DFT results

crystal, case, method, remark, result
bare Ru(0001), "reaction C4H11O3Si* + H2O → Si(nBu)(OH)3 + OH* at a full inhibitor layer of butyltrihydroxysilane (bound by Si(nBu)(OH)3 → SiC4H11O3* + ½ H2; 5.1 per nm²), 1.57 nm² cell", RPBE//r²SCAN+rVV10, r2SCAN+rVV10 missed its lab check on layers' densities and losses; a lower path may exist, transition-state energy (relative to the separated reactants) 1.50 eV
amorphous HfO2 surface bearing 6.7 OH groups per nm², "reaction O-[C6H15Si]* + Hf(NMe2)4 → O-Hf(NMe2)3* + [C6H15Si]NMe2 (Hf(NMe2)4 = tetrakis(dimethylamido)hafnium) at a full inhibitor layer of butyl(dimethylamino)dimethylsilane (bound by SiMe2(nBu)(NMe2) + H* → SiC6H15* + C2H7N; 2.5 per nm²), slab cell with a surface area of 1.19 nm²", ωB97M-V//r²SCAN+rVV10, "not checked against measurements; from a constrained structure, not a true saddle; one patch of a glass that a learned potential made", transition-state energy (relative to the separated reactants) 3.12 eV; activation barrier (from the adsorbed state) 3.96 eV
amorphous MoO3 with 4.1 OH per nm² (a model of molybdenum's native oxide), "reaction O-H* + MoO2Cl2 → O-MoO2Cl* + HCl at a full inhibitor layer of acetic acid (bound by AcOH + OH* → C2H3O2* + H2O; 4.1 per nm²), less one molecule per cell,, 1.46 nm² cell", r²SCAN+rVV10, "not checked against measurements; a structure isn't fully relaxed; from a constrained structure, not a true saddle; one patch of a glass that a learned potential made; the reference layer relaxed to a lower form", "transition-state energy (relative to the separated reactants) -0.22 eV; activation barrier (from the adsorbed state) 0.43 eV; shift of the transition-state energy by the inhibitor (inhibited less uninhibited surface, each at its best site) -0.25 eV"
amorphous Al2O3 surface bearing 7.2 OH groups per nm², "reaction [C6H6N]* + GaCl3 → Cl* + [C6H6N]GaCl2 at a full inhibitor layer of aniline (bound by aniline + OH* → C6H6N* + H2O; 4.5 per nm²), less one molecule per cell,, slab cell with a surface area of 1.11 nm²", ωB97M-V//r²SCAN+rVV10, "not checked against measurements; from a constrained structure, not a true saddle; one patch of a glass that a learned potential made; the slab has a lower form", transition-state energy (relative to the separated reactants) -0.49 eV; activation barrier (from the adsorbed state) 0.78 eV
bare W(110), "reaction [C4H9S]* + Hf(NMe2)4 → NMe2* + [C4H9S]Hf(NMe2)3 (Hf(NMe2)4 = tetrakis(dimethylamido)hafnium) at a full inhibitor layer of butanethiol (bound by BuSH → C4H9S* + ½ H2; 6.1 per nm²), 1.48 nm² cell", r²SCAN+rVV10, "not checked against measurements; an inhibitor lifts off the surface, over an unknown barrier; from a constrained structure, not a true saddle", transition-state energy (relative to the separated reactants) 7.94 eV; activation barrier (from the adsorbed state) 8.43 eV
pristine Cu(111), "reaction Ru(tmm)(CO)3 → Ru(tmm)(CO)2* + CO* (Ru(tmm)(CO)3 = tricarbonyl(trimethylenemethane)ruthenium) at a full inhibitor layer of 1,2,4-triazole (bound by triazole → C2H2N3* + ½ H2; 5.4 per nm²), less one molecule per cell,, slab cell with a surface area of 1.48 nm²", r²SCAN+rVV10, "not checked against measurements; a spectator ligand has slipped on or left its metal; from a constrained structure, not a true saddle; the inhibitors move aside, over an unknown barrier", "transition-state energy (relative to the separated reactants) 1.02 eV; activation barrier (from the adsorbed state) 1.63 eV; shift of the transition-state energy by the inhibitor (inhibited less uninhibited surface, each at its best site) 1.65 eV"
amorphous SiO2 with 4.1 OH per nm², "reaction Ru(tmm)(CO)3 → Ru(tmm)(CO)2* + CO (Ru(tmm)(CO)3 = tricarbonyl(trimethylenemethane)ruthenium) at a full inhibitor layer of octylphosphonic acid (bound by OctPO3H2 + OH* → PC8H18O3* + H2O; 4.1 per nm²), less one molecule per cell,, 1.45 nm² cell", r²SCAN+rVV10, "not checked against measurements; a higher saddle may lie on the way; from a constrained structure, not a true saddle; one patch of a glass that a learned potential made; the reference layer relaxed to a lower form; the slab has a lower form", "transition-state energy (relative to the separated reactants) 1.82 eV; activation barrier (from the adsorbed state) 2.39 eV; shift of the transition-state energy by the inhibitor (inhibited less uninhibited surface, each at its best site) 0.79 eV"
bare TiN(100), "reaction Ru(cymene)(chd) → Ru(cymene)* + chd* (Ru(cymene)(chd) = (1,3-cyclohexadiene)(p-cymene)ruthenium) at a full inhibitor layer of aniline (bound by aniline → C6H6N* + ½ H2; 4.5 per nm²), less one molecule per cell,, 1.78 nm² cell", r²SCAN+rVV10, "not checked against measurements; a structure isn't fully relaxed; from a constrained structure, not a true saddle; the inhibitors move aside, over an unknown barrier", transition-state energy (relative to the separated reactants) 4.71 eV
amorphous Si3N4 surface with 4.3 NH2 nm⁻² and 4.3 NH nm⁻², "reaction N-H* + CCTBA → N-Co2(CO)6(C6H10·H)* (with further changes of bonds; CCTBA = dicobalt hexacarbonyl tert-butylacetylene), slab cell with a surface area of 1.16 nm²", r²SCAN+rVV10, this method missed its lab check on barriers; a higher saddle may lie on the way; a lower path may exist; its edge-sharing tetrahedra may be unusually reactive; one patch of a glass that a learned potential made; the slab has a lower form, transition-state energy (relative to the separated reactants) 1.40 eV
(0001)-oriented 4H-SiC whose topmost Si atoms each carry one chemisorbed H, "reaction Si-H* + Ru(PhEt)(Et-chd) → Si-Ru(Et-chd)(PhEt·H)* (Ru(PhEt)(Et-chd) = (1-ethyl-1,4-cyclohexadiene)(ethylbenzene)ruthenium), slab cell with a surface area of 0.98 nm²", ωB97M-V//r²SCAN+rVV10, r2SCAN+rVV10 missed its lab check on barriers; a higher saddle may lie on the way; a lower path may exist; on the hexagonally stacked one of this polytype's two terraces, transition-state energy (relative to the separated reactants) 1.89 eV
Mo(110) surface covered by half a monolayer of oxygen on triply coordinated sites in a (2×1) pattern, "reaction [C6H6N]* + MoO2Cl2 → Cl* + [C6H6N]MoO2Cl at a full inhibitor layer of aniline (bound by aniline → C6H6N* + ½ H2; 3.9 per nm²), slab cell with a surface area of 1.82 nm²", rev-vdW-DF2//r²SCAN+rVV10, "not checked against measurements; from a constrained structure, not a true saddle", transition-state energy (relative to the separated reactants) 1.06 eV; activation barrier (from the adsorbed state) 1.51 eV